DFT results

compound & space group & system & method & remark & ionization potential [eV] \\
\hline
Rb$_3$GeSe$_3$ & C2/c, No. 15 & (11$\bar{1}$)-oriented surface & r2SCAN+rVV10 & - & 3.67 \\
GeIr2O6 & C2/m & (001) surface & r2SCAN+rVV10 & - & 6.24 \\
Ag$_2$HgSiS$_4$ & I$\bar{4}$2m, No. 121 & (001)-oriented surface & r²SCAN & - & 5.20 \\
BeAl$_2$SiN$_4$ & I$\bar{4}$2m, No. 121 & (102)-oriented surface & r²SCAN & - & 5.33 \\
TiV$_2$O$_7$ & Pa$\bar{3}$, No. 205 & (100)-oriented surface & r²SCAN & - & 8.82 \\
NdLuO$_3$ & Pnma, No. 62 & (121)-oriented surface & r²SCAN & 4f levels left out & 5.92 \\
monoclinic Ga$_2$S$_3$ & - & (010)-oriented surface & r²SCAN & - & 6.32 \\
Ba$_2$Sn$_3$S$_8$ & C2/m, No. 12 & (31$\bar{1}$)-oriented surface & r²SCAN & - & 5.92 \\
AgMgCl$_3$ & R$\bar{3}$, No. 148 & (0001)-oriented surface & r2SCAN+rVV10 & - & 7.45 \\
Zn$_3$SeS$_2$ & Cc, No. 9 & (010)-oriented surface & r2SCAN+rVV10 & - & 6.20 \\
CdZnGe$_2$P$_4$ & I$\bar{4}$, No. 82 & (100)-oriented surface & r2SCAN+rVV10 & - & 5.22 \\
SrSc$_2$O$_4$ & Cmcm, No. 63 & (130)-oriented surface & r²SCAN & - & 4.66 \\
Mg$_2$SiSe$_4$ & Pnma, No. 62 & (100)-oriented surface & r²SCAN & - & 6.31 \\
ZnSiAsP & I2$_1$2$_1$2$_1$, No. 24 & (102)-oriented surface & r²SCAN & - & 5.44 \\
KBaVO$_4$ & Pnma, No. 62 & (101)-oriented surface & r2SCAN+rVV10 & - & 5.43 \\
In$_2$SnSe & I$\bar{4}$2d, No. 122 & (110)-oriented surface & r2SCAN+rVV10 & - & 4.74 \\